Ga-substituted wurtzite Al$_{0.83}$Sc$_{0.17}$N (16.7% cation-site substitution), stress-free, Al$_{32}$Sc$_8$Ga$_8$N$_{48}$ SQS supercell, one configuration by r²SCAN+rVV10 (remark: this method missed its lab check) => electromechanical coupling coefficient k_t² 9.7 %
XeF$_2$ on am-InGaZnO$_4$ with a surface OH concentration of 6.9×10¹⁴ cm⁻², molecular adsorption, coverage 0.86 nm⁻² by r²SCAN+rVV10 (remark: one small patch, and a learned potential made the glass; the surface is metastable, as it has a lower form; at best metastable, as a reacted form is lower in r2SCAN+rVV10) => shortest O-H···F hydrogen bond length, from surface H to acceptor F 1.93 Å, largest Xe-F bond length change upon adsorption 0.037 Å
dissociative ionization of gaseous W(CO)$_4$(PF$_3$) to W(CO)$_4$⁺ + PF$_3$ + 2e⁻ by electron impact by ωB97M-V//ωB97X-D3(BJ) (remark: not checked against measurements; far from the other functionals) => thermodynamic threshold (T = 0 K) 9.60 eV
V_O containing one H in a-Ga$_2$O$_3$, per-site values, averaged by DD-PBE0 (remark: a learned potential made the glass; not checked against measurements; leaves out levels buried in the valence band, so may be too shallow) => occupied Kohn-Sham defect level with respect to the conduction band edge, charge -1 -3.14 eV
NiAl (space group No. 221), Rh diffusing by the vacancy mechanism, substituting for Al, as a complex with a vacant Al site by optB86b-vdW on r²SCAN geometries (remark: not checked against measurements; a lower, disordered structure isn't counted) => vacancy–solute binding energy, positive for attraction 0.32 eV
clean (0001) facet of α-phase Al$_2$O$_3$, ordered monolayer of the carboxylic acid C12H24O3 (R-COOH → RCOO* + H*, R = 11-hydroxyundecyl, H* on a surface anion) by BEEF-vdW on rev-vdW-DF2 geometries (remark: not checked against measurements; a small difference, which magnifies errors) => incremental reaction energy per added molecule (2.56 → 3.41 nm⁻², negative if exothermic) -3.1 eV, incremental reaction energy per added molecule (3.41 → 5.11 nm⁻², negative if exothermic) -1.7 eV
the gas-phase reaction TeHEt → TeH2 + C2H4 by transition-state theory on ωB97M-V//PBE0-D3(BJ) (remark: not checked against measurements; spin-contaminated) => base-10 logarithm of the high-pressure limiting rate constant (in s⁻¹) at 200 °C -9.5, base-10 logarithm of the high-pressure limiting rate constant (in s⁻¹) at 300 °C -5.3, base-10 logarithm of the high-pressure limiting rate constant (in s⁻¹) at 400 °C -2.3
cyclo[CH2CH2CH2CH2CH] adsorbed on Al-terminated θ-CuAl2(001) by RPBE//rev-vdW-DF2 (remark: the same calculation in rev-vdW-DF2 missed its lab check) => ΔE$_{form}$ (ref. CH$_4$(g) and H$_2$(g)) 4.71 eV
amorphous In-Ga-Zn oxide (In:Ga:Zn = 1:4:1), Ga atom (bonded to 6 O; 3.71 Å from the defect) at interstitial H (charge -1; as H on metal; nearest metals Ga at 1.6 Å, Ga at 2.9 Å, Ga at 3.1 Å, In at 3.2 Å and In at 3.2 Å) by r²SCAN (remark: not checked against measurements; a learned potential made the glass; usually not the lowest form at this charge; includes a lasting rearrangement of the glass; without the cell's charged background, about 0.2 eV higher per unit of positive charge; with the core hole its sign may differ) => initial-state Ga 1s core-level shift (CLS) from the mean Ga binding energy in the defect-free film -0.04 eV, initial-state Ga 1s core-level binding energy shift relative to the same atom in the defect-free structure -0.07 eV
otherwise H-terminated Si(110), band of the Si-H stretch of SiH bonded to three Si (2 modes per cell) at the reacting site before the step Cl* + H* → HCl(g) (at two bonded surface atoms (Ge-Cl and Ge-H)), simulation cell of 1.3 nm² by PBEsol => harmonic band position averaged over modes with intensities as weights 2109 1/cm
Si0.5Ge0.5(100)-(2×1), with one F on each dimer atom, etch step (*Ge)2(*SiF)GeF + F(g) → (*Ge)2GeF2 + *SiF• (F• breaking the Ge-Si dimer bond, from the Ge side), 1.22 nm² cell by r²SCAN+rVV10 (remark: one random arrangement of the alloy) => ZPE(product) − ZPE(separated reactants) 0.04 eV
EI fragmentation GeH$_2$(CO) + e⁻ → [CO]⁺ + GeH$_2$ + 2e⁻ (gas phase) by B2GP-PLYP-D3(BJ)//ωB97X-D3(BJ) (remark: not checked against measurements) => thermodynamic threshold (T = 0 K) 14.76 eV
Br-adsorbed Cu(110) (θ = 1.4 Br/nm², initially adsorbate-free surface), reaction HBr(g) → Br(surface) + 1/2 H2(g), cell area 0.72 nm² by rev-vdW-DF2//r²SCAN+rVV10 (remark: r2SCAN+rVV10 missed its lab check) => average reaction energy from zero to this coverage -1.56 eV
amorphous SiO2 with 4.1 OH per nm², reaction O-H* + MoCp2H2 → O-MoH(C5H5)2* + H2 (MoCp2H2 = bis(cyclopentadienyl)dihydridomolybdenum) at a full inhibitor layer of bis(dimethylamino)dimethylsilane (bound by SiMe2(NMe2)2 + H* → SiC4H12N* + C2H7N; 2.1 per nm²), less one molecule per cell,, 1.45 nm² cell, gas at 10 Pa by transition-state theory on HSE06-D3(BJ)//r²SCAN+rVV10 (remark: not checked against measurements; a spectator ligand has slipped on or left its metal; includes a rearrangement of the surface; one patch of a glass that a learned potential made; the reference layer relaxed to a lower form; the slab has a lower form; with estimated vibrations) => Arrhenius activation energy for reaction from the adsorbed state (250 °C) 2.72 eV, base-10 logarithm of the unimolecular rate constant from the adsorbed state in s⁻¹ at 250 °C -13.5, log10 of the back-reaction rate constant in s⁻¹ at 250 °C -9.4, log10 of the reaction probability per impingement at T = 250 °C -23.2
gas-phase reaction MoOF4 + Si(O)(OSiH3)2 → MoO(OSiF(OSiH3)2)F3, second reactant: a molecular model of a silanone, which is an Si=O; surface modeled: silica by ωB97X-D3(BJ) (remark: the new group bends back onto the metal, which a surface may not allow) => reaction entropy ΔS$_r$ (298 K, 1 bar) -191.2 J/(mol K), zero-point vibrational energy contribution to the heat of reaction 9.7 kJ/mol
T-phase (P42/nmc) HfO$_2$ (110) film with 6 layers of metal ions and vacuum on both sides, indexed in a 3.6 × 3.6 × 5.2 Å basis, double-sided HCl adsorption, 1 per side per 26 Å² cell by r²SCAN on r²SCAN+rVV10 geometries (remark: not checked against measurements; the film left that phase as it relaxed, and what it became depends on the search) => surface excess energy per unit area relative to the parent crystal and gaseous HCl at 0 K, averaged over both sides 0.109 J m-2, E − E$_{ref}$ (ref.: bulk monoclinic P21/c with isolated HCl at 0 K) 177.1 meV per cation
Al$_3$Sc (space group No. 221), Fe-for-Al substitution (FeAl) by PBEsol on r²SCAN geometries (remark: not checked against measurements) => E$_{sol}$(Fe), μ_Fe = E$_{bulk}$(Fe), μ_Al = E$_{bulk}$(Al) 0.47 eV
gaseous InMe2(NCO), name: (isocyanato)dimethylindium by ωB97X-D3(BJ) => zero-point energy 2.302 eV
atomic N adsorbate on the NbSi$_2$(10$\bar{1}$2) surface with Si termination by r²SCAN+rVV10//rev-vdW-DF2 (remark: the same calculation in rev-vdW-DF2 missed its lab check; the surface itself rearranges) => ΔE$_{form}$ (ref. NH$_3$(g) and H$_2$(g)) -0.27 eV
Al (space group Fm-3m), I on Al's site by r²SCAN => Ω$_{rel}$ (supercell size: 216 sites) 20.0 Å3, nearest defect atom–Al distance 2.96 Å
aqueous [Fe(C2H5NO2)(OH)(H2O)4]²⁺, octahedral, sextet, ligand bound by 1 carboxyl O, protonated at amine N; ligand, in any protonation state: glycinate by ωB97M-V/SMD//B3LYP-D4 with no outer waters => Wiberg bond order between iron and the coordinated carboxyl oxygen 0.29, bond order between iron and coordinated OH⁻ from Wiberg analysis 0.68, smallest Fe–O(water) Wiberg bond index (WBI) 0.15, maximum Fe–OH₂ Wiberg bond index 0.24
gas-phase reaction W(O)HBr3 → WOBr2 + HBr by CCSD(T)//PBE0-D3(BJ) (remark: not checked against measurements; a ground state's spin is unsure) => enthalpy change of the reaction at 298 K 155.0 kJ/mol
H at the symmetric Σ9 (221)[1$\bar{1}$0] tilt GB in Mo (bcc), interstitial dopant, areal concentration 1.12×10¹⁸ m⁻² by LAK + Landauer transport (remark: the same calculation in r2SCAN missed its lab check on pure metals' clean boundaries; may not be converged) => ΔRA relative to the clean boundary -0.002 fΩ m², resistance-area product 0.943 fΩ m², mean electron reflectivity 52.0 %, Landauer–Büttiker conductance per unit area 0.5520 ×10¹⁵ S/m²
thermal ALD growth of iridium on Ir(111) using Ir(acac)(CO)$_2$–O$_3$–H$_2$ cycles, doses: 10 Pa for 2 s then 100 Pa for 10 s then 100 Pa for 10 s, with 5 s purges, acac: acetylacetonate by a mean-field microkinetic model on optB88-vdW//rev-vdW-DF2 (worse than guessing on published processes) (remark: this model missed its lab check; the model has no sink for the precursor's carbon, so any that stays limits growth; unlimited, CVD-like growth from an endless supply of gas, with solid C favoured; the outcome rests on a by-product's vapour pressure, which is very unsure) => net per-cycle Ir growth at 400 °C 7.5 atoms/nm²